Computed values

| crystal | symmetry | case | functional | remark | result |
|---|---|---|---|---|---|
| MoH2Cp2 adsorbed on Mo(110) precovered with 11.4 O per nm² | - | 1.75 nm² surface supercell | RPBE//rev-vdW-DF2 | the same calculation in rev-vdW-DF2 missed its lab check on clean surfaces; an adsorbate's ring lies on the surface, and has nearly left its metal; an adsorbed state may be short-lived; it may split as it lands; the layer has a lower arrangement that the search missed | ΔΔE_ads vs. clean surface (positive = weaker binding) 2.59 eV |
| monoclinic (P21/c) ZrO2 with Sn on 6.25% of the cation sites | - | clamped to the polar phase's (001) plane at -2% biaxial strain, in its own lowest orientation, one quasi-random Zr30Sn2O64 cell | HSE06 on r²SCAN+rVV10 geometries | not checked against measurements | calculated E_gap (counting any defect levels) 5.23 eV |
| wurtzite-phase GaN in which phosphorus occupies 4.17% of the anion positions | - | zero stress, Ga48P2N46 supercell, lowest-energy unconstrained polarization switching path found for 48 formula units | DFT (r2SCAN) | not checked against measurements | barrier height for polarization switching 113.5 meV per formula unit |
| Sb grain-boundary diffusion in fcc Rh along the Σ5 (210)[001] symmetric tilt boundary | - | - | DFT-PBEsol | the same calculation in r2SCAN missed its lab check | Arrhenius activation energy for diffusion along [001], including any point-defect formation term 2.12 eV; Arrhenius activation energy for diffusion along [1-20], including any point-defect formation term 2.88 eV; change in diffusion activation energy from bulk to boundary (direction of lowest activation energy) -1.58 eV; segregation-corrected activation energy difference, Qgb + E_seg − Q_bulk (easiest direction) -2.37 eV |
| hafnium boride HfB2 | P6/mmm | (10-10) facet, AlB2 structure type, stepped 16.3 Å slab, surface cell 4.69 Å × 4.69 Å, γ = 96°, on one slab face, the Hf site 1.44 Å beneath the outermost atom | DFT (r2SCAN) | r2SCAN probably overstates the clean faces' magnetism | QTAIM atomic charge 1.70 e; closest Hf-B contact 2.315 Å |
| gaseous WO2Et2 | - | name: diethyldioxotungsten | binary-encounter-Bethe (BEB) theory on G0W0 levels//ωB97X-D3(BJ) | not checked against measurements | total electron impact ionisation cross-section at 12 eV 0.341 Å²; total electron impact ionisation cross-section at 15 eV 2.13 Å²; total electron impact ionisation cross-section at 20 eV 6.51 Å²; total electron impact ionisation cross-section at 30 eV 12.9 Å²; total electron impact ionisation cross-section at 50 eV 18.2 Å²; total electron impact ionisation cross-section at 70 eV 19.6 Å² |
| Ca and Nb co-doped wurtzite GaN (33.3% and 16.7% of cation sites, respectively) | - | zero stress, one Ga24Ca16Nb8N48 special quasirandom structure (SQS) | HSE06 on r²SCAN+rVV10 geometries | this method missed its lab check | calculated E_gap (counting any defect levels) 2.05 eV |
| ligand-exchange pathway from SiF3CH3 + Al(CH3)3 to SiF2(CH3)2 + Al(CH3)2F in the gas phase | - | - | PW6B95-D3(BJ)//ωB97X-D3(BJ) | not checked against measurements | enthalpy of reaction at 298 K -49.9 kJ mol⁻¹ |
| beryllium telluride BeTe | F-43m | under [110] uniaxial tensile stress | DFT (r2SCAN) | - | volumetric strain at a tensile strain of 30% 13.5 %; volumetric strain at a tensile strain of 32.5% 14.3 % |
| H-covered Si(110) with one adatom bound to each topmost Si | - | etch step (*Si)(*SiH)2Si• + NF3(g) → (*Si)(*SiH)2SiF + NF2(g) (the dangling bond taking F from NF3), 1.25 nm² supercell | transition-state theory on HSE06-D3(BJ)//r²SCAN+rVV10 with a ωB97M-V cluster correction | r2SCAN+rVV10 missed its lab check on barriers; semilocal DFT tends to lower or remove radicals' barriers | log10 of the forward rate per vacant site (s⁻¹) from the gas at a reactant partial pressure of 1 Torr and 25 °C -1.1; log10 of the forward rate per vacant site (s⁻¹) from the gas at a reactant partial pressure of 1 Torr and 250 °C 0.8; log10 of the forward rate per vacant site (s⁻¹) from the gas at a reactant partial pressure of 1 Torr and 600 °C 2.0; log base 10 of the per-second reaction rate constant of the adsorbed species at 25 °C 8.1 |
| amorphous In-Ga oxide (In:Ga = 1:5) | - | O atom (bonded to 1 In and 2 Ga; 3.23 Å from the defect) at an O vacancy (charge 0; the missing O was bonded to 2 In and 2 Ga; nearest metals Ga at 1.0 Å, Ga at 2.2 Å, In at 2.2 Å, In at 2.8 Å and Ga at 3.2 Å) | HSE06 on r²SCAN geometries | such values missed their lab check; a learned potential made the glass | ¹⁷O QCC (C_Q) 5.96 MHz |
| tetragonal GeO2 | - | Al–vacancy complex (AlGe–VO), charge 0, spin 1/2, about C2v symmetry, nucleus: O with 3 Ge at 1.87 to 1.91 Å, 1.88 Å from the atom with the most spin, mean of 2 alike | hybrid DFT (HSE06) | this charge is never the stable one | p-orbital spin population in the atom's PAW sphere 0.019 electrons |